perovskite SrHfO<sub>3</sub> containing 2 K-for-Sr substitution(s) and 1 O vacancy among 8 formula units, lowest arrangement found, stress-free, space group Pm, pseudocubic axes a ≤ b ≤ c / GGA-PBEsol (remark: not checked against measurements; includes local shifts around the defects) / average a-axis polar displacement of hafnium atoms: 0.012 Å / average polar displacement of Hf along b: 0.007 Å / avg. Hf polar shift ∥ c: 0.000 Å / point-charge polarization with formal ionic charges: 2.7 μC cm⁻²